Calculations on Zn7Ni8PdO16 in R-3m with r2SCAN+U yield a net magnetic moment of 0.06 μB/atom. Calculations on Ti3MoC3 in Cmcm with r²SCAN yield a net magnetic moment of 0.00 μB/atom. With r²SCAN, we obtain for Sr6ZrO8 in Fm-3m a net magnetic moment of 0.00 μB/atom. Calculations on güggenite (Cu2MgO3) with r²SCAN yield a net magnetic moment of 0.00 μB/atom. Calculations on Y7RhZr8N16 in P-1 with r²SCAN yield a net magnetic moment of 0.00 μB/atom. Calculations on Ca7CrSi8Te8O48 in C2 with r2SCANh (remark: the magnetic order is undecided) yield a net magnetic moment of 0.06 μB/atom. With r²SCAN, we obtain for Co2Ni in Pnma a net magnetic moment of 1.46 μB/atom. Calculations on Sr2Ga2O5 in Pbca with HSE yield a net magnetic moment of 0.00 μB/atom.